1. zinc-blende BP (F-43m, #216), arsenic interstitial, +1 charge state, 1 × 10²⁰ defects per cm³, excluding phonon scattering by free carriers: PBEsol (partly with r2SCAN force constants) + T-matrix and Boltzmann transport (remark: the same calculation in r2SCAN missed its lab check on dopants that give free carriers; from a small supercell, whose images affect the defect strongly) lattice thermal conductivity at 300 K (free paths limited by boundaries to 20 nm) 24.1 W/(m K), lattice thermal conductivity at 300 K (free paths limited by boundaries to 100 nm) 47.4 W/(m K), lattice thermal conductivity at 300 K (free paths limited by boundaries to 1000 nm) 69.8 W/(m K)
2. indium arsenide (InAs) (F-43m, #216), stretched along [210], otherwise unconstrained: r2SCAN distance between the In-As neighbours that the load stretches most (at 12.5% tensile strain) 2.748 Å, distance between the In-As neighbours that the load stretches most (at 15% tensile strain) 2.776 Å, distance between the In-As neighbours that the load stretches most (at 17.5% tensile strain) 2.804 Å, distance between the In-As neighbours that the load stretches most (at 20% tensile strain) 2.833 Å, distance between the In-As neighbours that the load stretches most (at 22.5% tensile strain) 2.859 Å, distance between the In-As neighbours that the load stretches most (at 24% tensile strain) 2.875 Å
3. an N vacancy near the interface of Si3N4 on Si(001), 3.7 Å into the amorphous Si3N4 from interface 1: TASK (remark: one site in one model; shallow levels aren't counted) stable charge with the Fermi level at the VBM of Si 1 e, stable charge with the Fermi level at the CBM of Si -1 e
4. a single Ta adatom at a B step (with a triangular microfacet) of Ir(111): transition-state theory on RPBE with r2SCAN+rVV10's prefactor (remark: the same calculation in r2SCAN+rVV10 missed its lab check on barriers) rate per path of hopping on the terrace (25 °C) 2100 s⁻¹, rate per path of hopping on the terrace (100 °C) 140000 s⁻¹, rate per path of hopping on the terrace (250 °C) 1.7e+07 s⁻¹, rate per path of hopping on the terrace (400 °C) 2.4e+08 s⁻¹
5. Si(111), with one OH on each top Si atom, ordered monolayer of the aminosilane C10H17NSi (O-H* + R-SiMe2(NMe2) → O-SiMe2R* + HNMe2, R = phenyl), 2.61 molecules per nm², 2 per cell: rev-vdW-DF2 mean number of bonds to the surface 1 per molecule, mean bond length from the molecule's Si to the surface's O 1.69 Å
6. Ru (Fm-3m), under a constant hydrostatic pressure of 8 GPa, in tension along [111], other stresses relaxed, stress and strain counted from the hydrostatic state: r2SCAN distance between the Ru-Ru neighbours that the load stretches most (at 0% tensile strain) 2.656 Å, distance between the Ru-Ru neighbours that the load stretches most (at 1% tensile strain) 2.672 Å, distance between the Ru-Ru neighbours that the load stretches most (at 2.5% tensile strain) 2.696 Å
7. a-GaZnO (Ga:Zn = 1:5), Zn atom (with a share of the trapped electrons; neighbours O at 1.99, 2.05 and 2.17 Å; nearest metal Zn at 2.42 Å; 4.03 Å from the defect) at interstitial H (charge -1; as a hydroxyl; nearest metals Zn at 2.5 Å, Zn at 2.5 Å, Zn at 3.3 Å, Zn at 3.4 Å and Zn at 3.6 Å): r2SCAN (remark: not checked against measurements; a learned potential made the glass; it may ionize in a larger cell; metals trap two of the electrons, and in HSE06 such forms are almost never as stable as charge +1; without the cell's charged background, about 0.2 eV higher per unit of positive charge; with the core hole its sign may differ) initial-state Zn 1s binding-energy shift (relative to its element's mean in the defect-free film) 0.53 eV, initial-state Zn 1s binding-energy shift (relative to the same atom without the defect) 0.54 eV
8. am-Ta2O5 with a surface OH concentration of 4.7 per nm², Al atom (in CH3AlCl; bonded to C and Cl, and to 3 O of the surface) of the adsorbed product of the step O-H* + AlMe2Cl → O-AlMeCl* + CH4, coverage = 0.79/nm2: r2SCAN+rVV10 (remark: one small patch, and a learned potential made the glass; the surface is metastable, as it has a lower form; the product may have lower forms) bond length Al-C 1.96 Å, bond length Al-Cl 2.21 Å, shortest bond length Al-O (to the surface) 1.90 Å, longest bond length Al-O (to the surface) 1.97 Å, height above the adsorbate-free surface's top heavy atom 0.0 Å